Formula & Space group & Method & Remark & E − E(P-6m2 ordering) [meV per atom] \\
\hline
hexagonal AlGaMg4Pd2 & P-6, No. 174 & TPSS & doubtful: it includes the strain energy of another functional's geometry & -1.393 \\
orthorhombic AgLiP2Sr2 & Amm2, No. 38 & WC & doubtful: it includes the strain energy of another functional's geometry & 1.145 \\
orthorhombic AgAs2AuCa2 & Amm2, No. 38 & DFT-r2SCAN & - & 2.870 \\
orthorhombic AgAuIn4 & Amm2, No. 38 & r²SCAN+SOC & doubtful: it includes the strain energy of another functional's geometry & -8.830 \\